crystal	symmetry	functional	net magnetization [μB/atom]
rutile NiF2	-	r2SCAN+U	0.00
BaSiO3	P21/c, No. 14	r2SCAN	0.00